aqueous oxidation of the Si-Si bond of SiH2(OH)-SiH2CH3 (a cluster model of carbon-doped silicon) by peracetic acid, 3 further explicit waters, etchant at 1 mol/L, multistep oxidation by LC-ωPBE-D3(BJ)/SMD//B3LYP-D4 (remark: this method missed its lab check; in ωB97M-V/SMD it lies below a neighboring minimum, so is no barrier from that side) -> Gibbs energy of the first transition state relative to the separated reactants (Si-O forms and 2 H transfers, 25 °C) 69.6 kJ/mol, Gibbs energy of the second transition state relative to the separated reactants (2 H transfers, 25 °C) 69.0 kJ/mol
the aqueous cleavage of the Si-C bond of SiF3-CH2SiH3 (a cluster model of SiC or SiCO) by OH⁻, 3 further explicit waters, etchant at 1 mol/L, associative path by PBE0-D3(BJ)/SMD//B3LYP-D4 (remark: this method missed its lab check; no saddle was found, so a constrained structure stands in for it) -> Gibbs energy of the first transition state relative to the separated reactants (Si-O forms and H transfer, 25 °C) 37.2 kJ/mol